Task: estimate the r2SCAN meta-GGA result for Sn2La4N (I4/mmm).
Answer: B_0 63 GPa

Q: What does r2SCAN meta-GGA give for Pt7ZnBi2P2 (I4/mmm)?
A: The B_0 is 151 GPa.

Task: estimate the r2SCAN+rVV10 result for Sr2MgBiSb (Cmc21).
Answer: B_0 34 GPa

Task: estimate the r2SCAN meta-GGA result for Fe3Si (Fm-3m).
Answer: B_0 175 GPa

Task: estimate the r2SCAN meta-GGA result for niobium pyrophosphate (NbP2O7) (P21).
Answer: B_0 62 GPa

Q: What does r2SCAN meta-GGA give for HfRh2Au (P4/mmm)?
A: The B_0 is 219 GPa.

Task: estimate the r2SCAN meta-GGA result for TlNaK2O3 (P21/c).
Answer: B_0 39 GPa

Q: What does r2SCAN meta-GGA give for RhTbSr3O6 (R-3c)?
A: The B_0 is 118 GPa.

Q: What does r2SCAN meta-GGA give for Rh4Si3P (Pm)?
A: The B_0 is 204 GPa.

Task: estimate the r2SCAN meta-GGA result for MoW6V (Cmmm).
Answer: B_0 300 GPa

Q: What does r2SCAN meta-GGA give for InPdF6 (P-1)?
A: The B_0 is 34 GPa.

Q: What does r2SCAN meta-GGA give for SnGa2InBa (Imm2)?
A: The B_0 is 45 GPa.